PBE+D3(BJ) run on Bi₅SbSe₆ (No. 156), on the lattice of Bi5SbTe6 finished: density of states within about 0.4 eV of the Fermi level = 0.138 states/eV per atom
PBEsol run on Nb₃W₃Co₆Ag (No. 8) finished: density of states within about 0.4 eV of the Fermi level = 1.100 states/eV per atom
PBE run on B-phase VO₂ finished: density of states within about 0.4 eV of the Fermi level = 0.413 states/eV per atom, spin polarisation near the Fermi level = 92.35 %, largest spin moment on one atom = 0.897 μB
PBEsol run on Mn₂Al₂PbSi (No. 99), spins ferromagnetic finished: density of states within about 0.4 eV of the Fermi level = 0.615 states/eV per atom, spin polarisation near the Fermi level = -51.25 %, largest spin moment on one atom = 1.546 μB
PBEsol run on Ti₆AlSiC₄ (No. 187) (remark: doubtful: the average over energy may be far from the value at the Fermi level itself, and can even change the other way) finished: density of states within about 0.4 eV of the Fermi level = 0.314 states/eV per atom
PBE+D3(BJ) run on PdS₂ (No. 61), +1.6% biaxial strain in the (010) plane finished: density of states within about 0.4 eV of the Fermi level = 0.187 states/eV per atom, energy relative to the unstrained cell = 3.868 meV/atom, mean in-plane stress, positive in tension = 2.189 GPa
r2SCAN+D3(BJ) run on TaMo₂ReS₈ (No. 25), -1.5% biaxial strain in the (010) plane finished: density of states within about 0.4 eV of the Fermi level = 0.387 states/eV per atom, energy relative to the unstrained cell = 7.171 meV/atom, mean in-plane stress, positive in tension = -4.113 GPa
rev-vdW-DF2 run on NbW₂ReS₈ (No. 25), -0.8% biaxial strain in the (010) plane finished: density of states within about 0.4 eV of the Fermi level = 0.379 states/eV per atom, energy relative to the unstrained cell = 1.998 meV/atom, mean in-plane stress, positive in tension = -1.827 GPa
r2SCAN+rVV10 run on SnReS₃Se (No. 156) finished: density of states within about 0.4 eV of the Fermi level = 0.376 states/eV per atom
SCAN run on ScCr₂ (No. 194) finished: density of states within about 0.4 eV of the Fermi level = 1.360 states/eV per atom
MS2 run on Sb (P6/mmm), at 1 GPa finished: density of states within about 0.4 eV of the Fermi level = 0.579 states/eV per atom
GFN1-xTB (tight binding) run on W₂MoReS₈ (No. 156) (remark: doubtful: it relaxed to a cell whose proportions differ from the given one's by over 8%) finished: density of states within about 0.4 eV of the Fermi level = 0.215 states/eV per atom
PBE run on HfTi₅C₃N₃ (No. 6), +3% shear strain between [001] and [010] finished: density of states within about 0.4 eV of the Fermi level = 0.319 states/eV per atom, energy relative to the unstrained cell = 5.565 meV/atom, shear stress = 5.766 GPa
PBE run on Ti₃W₃Al₂C₄ (No. 164) finished: density of states within about 0.4 eV of the Fermi level = 0.356 states/eV per atom
PBE run on PtNi3 (C2/m), spins ferromagnetic finished: density of states within about 0.4 eV of the Fermi level = 1.499 states/eV per atom, spin polarisation near the Fermi level = -59.63 %, largest spin moment on one atom = 0.762 μB
PBEsol run on Mo₉PtNiCu (No. 99) finished: density of states within about 0.4 eV of the Fermi level = 0.770 states/eV per atom
LDA run on pyrite-type RhSe₂ finished: density of states within about 0.4 eV of the Fermi level = 0.669 states/eV per atom
PBEsol run on CrFePtPd (No. 25), +2.25% shear strain between [001] and [010] finished: density of states within about 0.4 eV of the Fermi level = 0.951 states/eV per atom, largest spin moment on one atom = 2.813 μB, energy relative to the unstrained cell = 2.995 meV/atom, shear stress = 3.160 GPa
PBE run on Pt3Ir5Si4 (P3m1), on the lattice of Pt3Ni5Si4 finished: density of states within about 0.4 eV of the Fermi level = 0.394 states/eV per atom
optB88-vdW run on Nb₃AlC₂ (No. 194), -2% biaxial strain in the (0001) plane finished: density of states within about 0.4 eV of the Fermi level = 0.242 states/eV per atom
GFN1-xTB (tight binding) run on Chevrel phase Mo₆CaS₈ finished: density of states within about 0.4 eV of the Fermi level = 0.559 states/eV per atom
r2SCAN run on TiMoSi4 (P21/m) finished: density of states within about 0.4 eV of the Fermi level = 0.403 states/eV per atom
PBE run on HfTi₇Si₈ (No. 6), -2.4% uniaxial strain along [100] finished: density of states within about 0.4 eV of the Fermi level = 0.402 states/eV per atom, energy relative to the unstrained cell = 7.359 meV/atom, uniaxial stress, positive in tension = -6.520 GPa
PBE run on MnFe2Ni9 (Cmmm), +1.5% biaxial strain in the (100) plane finished: density of states within about 0.4 eV of the Fermi level = 0.799 states/eV per atom, spin polarisation near the Fermi level = -36.34 %, largest spin moment on one atom = 3.225 μB
PBE run on TaNb₃Se₈ (No. 10), +1.5% biaxial strain in the (100) plane finished: density of states within about 0.4 eV of the Fermi level = 0.660 states/eV per atom
LDA run on Pt₂SSe₃ (No. 11), -0.5% uniaxial strain along [001] finished: density of states within about 0.4 eV of the Fermi level = 0.235 states/eV per atom
LDA run on CrMoN₂ (No. 8) (remark: doubtful: the cells may differ in a second way, such as a distortion that only some of them made, so their differences needn't come from the stated change) finished: density of states within about 0.4 eV of the Fermi level = 0.538 states/eV per atom
PBEsol run on Au₅Pd₃Sn₈ (No. 164) finished: density of states within about 0.4 eV of the Fermi level = 0.378 states/eV per atom
PBE run on CoNi7Al8 (Pmmm) finished: density of states within about 0.4 eV of the Fermi level = 0.467 states/eV per atom, spin polarisation near the Fermi level = -2.54 %, largest spin moment on one atom = 0.511 μB
LDA (VWN) run on HfW₃O₈ (No. 12) finished: density of states within about 0.4 eV of the Fermi level = 0.441 states/eV per atom
LAK run on Co₁₅Al₄ (No. 123) finished: density of states within about 0.4 eV of the Fermi level = 0.535 states/eV per atom, spin polarisation near the Fermi level = -46.76 %, largest spin moment on one atom = 1.953 μB
r2SCAN run on tetragonal Tl₂Ba₂CuO₆, +4.5% uniaxial strain along [110] finished: density of states within about 0.4 eV of the Fermi level = 0.109 states/eV per atom